DFT-PBE gives GeSi5N8 [I-4] a lattice parameter along the a axis of 6.539 Å and a c of 6.589 Å.
DFT-PBEsol gives ThSiO4 [I4_1/amd, no. 141] a calculated VBM–CBM gap of 4.98 eV.
PET-OMAD-S (machine-learned potential) predicts that a WAs(1 1 0) slab [I4_1md, no. 109] (d_slab = 5.9 Å) has a surface energy of 1.42 J/m^2.
DFT-PBEsol gives AgP2BiSe6 [P2_1, no. 4] (remark: doubtful) an electron effective mass of 0.96 m_e.
DFT-PBEsol predicts that a neutral Ga vacancy (site 2 of 3) in Ga3AlN4 [Cm] (32-atom cell) has an average displacement of first-nearest-neighbor atoms away from the defect site of 0.186 Å and a maximum atomic displacement in the host lattice of 0.223 Å.
optB88-vdW gives the (110) surface of CrCo2Si [Fm-3m] (3.9 Å film) (remark: doubtful: it includes the strain energy of another functional's geometry) a surface energy of 2.33 J/m^2.
SevenNet-0 (machine-learned potential) predicts that Cd2Al3GaS8 [C2, no. 5] has a mean atomic volume of 23.4 A^3/atom.
PET-MAD-S 1.6 (machine-learned potential) predicts that Sn2Si9Ge [Fmm2, no. 42] has a formation energy of 0.19 eV per atom.
DFT-PBE predicts that a sheet of Al4Ga2Se3S3 (remark: doubtful) has a reciprocal of the direction-averaged inverse hole effective mass of 2.807 m_e.
DFT-PBE gives a Nb2VCN2(0 0 1) slab [I4/mmm, no. 139] (d_slab = 20.0 Å) an electron work function of 3.04 eV.
DFT-PBE predicts that the point defect Sb(Ge) in beta-Ge3N4 [P6_3/m, no. 176] (1 out of 12) has a calculated widest gap in the density of states around E_F of 1.192 eV and a calculated energy gap between occupied and unoccupied states of 0.000 eV.
WC gives a HfZr2N3(10-10) slab [P-3m1, no. 164] (d_slab = 11.1 Å) a calculated VBM–CBM gap of 0.00 eV.